Calculated properties

1. Ti4Pd3Pt (space group Fmm2): mBEEF (remark: doubtful: it includes the strain energy of another functional's geometry) excess enthalpy over a mechanical mixture of Pmma TiPt and Pmma TiPd -8.026 meV/atom